Task: estimate the Meep, on r²SCAN result for Y3PdAl3Si2 [P-62m, hexagonal].
Answer: wire-grid extinction ratio at 365 nm 32.0 dB and wire-grid transmittance at 365 nm 66 %

Q: What does Meep, on r²SCAN give for GdPdBi [F-43m] (gap: own, wavelength: 365, period: 100, width: 30, height: 150)?
A: The wire-grid extinction ratio at 365 nm is 29.6 dB and the wire-grid transmittance at 365 nm is 65 %.

Q: What does Meep, on r²SCAN give for CaIn2 [P6_3/mmc, hexagonal]?
A: The wire-grid extinction ratio at 365 nm is 29.2 dB and the wire-grid transmittance at 365 nm is 70 %.

Q: What does Meep, on r²SCAN give for ordered Mg0.5Zn4.5Al [I4_1/amd, tetragonal]?
A: The wire-grid extinction ratio at 365 nm is 29.2 dB and the wire-grid transmittance at 365 nm is 83 %.

Task: estimate the Meep, on r²SCAN result for ScNi [Pm-3m, cubic].
Answer: wire-grid extinction ratio at 365 nm 29.9 dB and wire-grid transmittance at 365 nm 65 %

Task: estimate the Meep, on r²SCAN result for Sc6FeTe2 [P-62m].
Answer: wire-grid extinction ratio at 365 nm 22.1 dB and wire-grid transmittance at 365 nm 65 %

Task: estimate the Meep, on r²SCAN result for Tm4NiTl [F-43m, cubic].
Answer: wire-grid extinction ratio at 365 nm 23.9 dB and wire-grid transmittance at 365 nm 66 %

Q: What does Meep, on r²SCAN give for Y3HfN4 [C2/m, monoclinic]?
A: The wire-grid extinction ratio at 365 nm is 11.5 dB and the wire-grid transmittance at 365 nm is 76 %.

Q: What does Meep, on r²SCAN+rVV10 give for BaLa3Te4 [Cmmm, orthorhombic]?
A: The wire-grid extinction ratio at 365 nm is 8.8 dB and the wire-grid transmittance at 365 nm is 81 %.

Q: What does Meep, on r²SCAN+rVV10 give for ErNi2P2 [I4/mmm, tetragonal]?
A: The wire-grid extinction ratio at 365 nm is 26.9 dB and the wire-grid transmittance at 365 nm is 65 %.

Q: What does Meep, on r²SCAN+rVV10 with the gap of HSE06 give for In2GeTe [I-42d]?
A: The wire-grid extinction ratio at 365 nm is 31.6 dB and the wire-grid transmittance at 365 nm is 64 %.

Q: What does Meep, on r²SCAN give for Sc3Ru2Ge3 [Cmcm]?
A: The wire-grid extinction ratio at 365 nm is 32.9 dB and the wire-grid transmittance at 365 nm is 65 %.

Q: What does Meep, on r²SCAN give for Hf3Sn [Cmcm, orthorhombic]?
A: The wire-grid extinction ratio at 365 nm is 28.7 dB and the wire-grid transmittance at 365 nm is 65 %.

Task: estimate the Meep, on r²SCAN result for Fe3CoB4 [Pm, monoclinic].
Answer: wire-grid extinction ratio at 365 nm 24.9 dB and wire-grid transmittance at 365 nm 65 %

Q: What does Meep, on r²SCAN give for Nb5Se4 [I4/m]?
A: The wire-grid extinction ratio at 365 nm is 26.5 dB and the wire-grid transmittance at 365 nm is 65 %.

Q: What does Meep, on r²SCAN give for Ca3Cu2Al7 [R-3m]?
A: The wire-grid extinction ratio at 365 nm is 28.0 dB and the wire-grid transmittance at 365 nm is 69 %.